Computed values

r²SCAN run on EuSi (Cmcm) finished: site magnetic moment (max.) = 6.82 Bohr magnetons, saturation magnetization = 1.67 T, abs((N_↑ − N_↓)/(N_↑ + N_↓)) at EF = 77 %, ferromagnetic stabilization energy relative to the lowest competing magnetic order = 15 meV per magnetic atom
r2SCANh run on Ag16Be7MnGe8S32 (I-4) (remark: the magnetic order is undecided) finished: site magnetic moment (max.) = 4.20 Bohr magnetons, saturation magnetization = 0.05 T